At the HSE06 hybrid DFT level, As on Si's site next to Zn on Si's site in diamond cubic Si in Fd-3m (charge 0, spin 1/2, about Cs symmetry, nucleus: Si with 4 Si at 2.36 to 2.37 Å, 3.83 Å from the atom with the most spin, mean of 2 alike) shows a spin-up minus spin-down electron count in the atom's Voronoi cell of 0.031 electrons, a s contribution to the site's PAW-sphere spin magnetisation of 0.002 electrons, an integrated p spin density inside the atomic PAW sphere of 0.013 electrons and an integrated d spin density inside the atomic PAW sphere of 0.001 electrons.
At the r2SCAN on HSE06 geometries level, Cr incorporated on the Si sublattice in quartz (SiO2) in P3221 (charge -2, spin 2, about C2 symmetry, nucleus: Si with 4 O at 1.55 to 1.65 Å, 3.12 Å from the atom with the most spin, mean of 2 alike) shows a spin-up minus spin-down electron count in the atom's Voronoi cell of 0.006 electrons.
At the DD-PBE0 on HSE06 geometries level, the La–vacancy complex (La_{Hf}–V_{O}) in monoclinic HfO2 (charge +2, spin 1/2, on the O site with 3 Hf at a mean 2.08 Å, about C1 symmetry, nucleus: Hf with 6 O at 1.98 to 2.13 Å, 2.13 Å from the atom with the most spin) shows a spin-up minus spin-down electron count in the atom's Voronoi cell of -0.022 electrons.
At the r2SCAN on HSE06 geometries level, the Al–C complex (Al_{Si}–C_{i}) in 4H-SiC (4H polytype, charge 0, spin 1/2, on the quasi-cubic site of Si, about Cs symmetry, nucleus: C with 3 Si at 1.85 to 1.86 Å and 1 Al at 1.94 Å, 2.84 Å from the atom with the most spin, mean of 2 alike) shows a spin-up minus spin-down electron count in the atom's Voronoi cell of 0.012 electrons.